DFT results

[DFT-PBEsol] cesium hydrosulfide (P21/m, No. 11) (remark: without LO-TO splitting): highest-frequency Γ mode without LO–TO splitting = 2571 cm-1
[DFT (r2SCAN)] MgHgTe2 (P-4m2, No. 115), +1% biaxial strain parallel to (001): strain energy per atom = 0.819 meV per atom, half-trace of the in-plane stress tensor (compression negative) = 0.374 GPa
[PET-OMAD-S (machine-learned potential)] BaIn2H2 (P-3m1): C44 = 27.94 GPa, polycrystalline Poisson's ratio ν (Hill average) = 0.179, longitudinal sound speed in the polycrystalline material = 3.363 km s⁻¹, polycrystalline transverse sound velocity = 2.103 km s⁻¹, Debye temperature from elastic constants = 253.5 K
[MVS] Mg3Pd6Ag2Au (C2/m), +1.6% biaxial strain in the (001) plane: electronic DOS in a window of about ±0.4 eV centered on the Fermi energy = 0.299 states/eV per atom
[DFT-PBEsol] Ir2Cd3 (P-3m1) (remark: without LO-TO splitting): highest-frequency Γ mode without LO–TO splitting = 223 cm-1
[DFT (r2SCAN)] HfSH2 (Pmn21, No. 31): calculated direct band gap = 0.395 eV
[r²SCAN+rVV10] Pb2CdO2ICl (Cm, No. 8): directionally averaged hole effective mass (harmonic mean) = 1.357 m₀, maximum zone-centre phonon frequency ω_max of the modelled cell = 450.7 cm-1, ΔH_mix relative to Pb2CdO2Cl2 (C2/m) and Pb2CdO2I2 (C2/m) = 12.32 meV per atom
[DFT (r2SCAN)] Ba2HfS2Se2 (I4/mmm), -1.2% biaxial strain in the (001) plane: calculated energy band gap = 0.98 eV
[r²SCAN-L] Ca2MgVO4 (Cmmm, No. 65) (remark: not the ground state; doubtful: it includes the strain energy of another functional's geometry): ΔH_mix relative to Mg3VO4 (Cmmm) and Ca3VO4 (Cmmm) = 106.1 meV per atom
[DFT (LDA)] CaSn2Te3 (Immm, No. 71): volume = 30.4 Å^3/atom
[HSE06+D3] stibnite antimony sulfide (Pnma, No. 62), [001] axis strained uniaxially by +2%: calculated direct band gap = 2.022 eV, strain energy per atom = 0.932 meV per atom, axial stress under uniaxial loading (tensile positive) = 0.600 GPa; vs experiment: unstrained Sb2S3 (Pnma): smallest direct gap 1.72 eV (single crystal, optical absorption)
[hybrid DFT (HSE06)] PtCd5 (P-6m2, No. 187): calculated energy band gap = 0.00 eV